Simulation summary

formula & case & method & remark & closest bonding distance of adsorbate O to surface Ta [Å] & largest change in d(O–O) from the free to the adsorbed molecule [Å] \\
\hline
O3 on clean TaC(100) & molecular adsorption, coverage 0.78 nm⁻² & r2SCAN+rVV10 & at best metastable, as a reacted form is lower in r2SCAN+rVV10 & 1.96 & 0.181 \\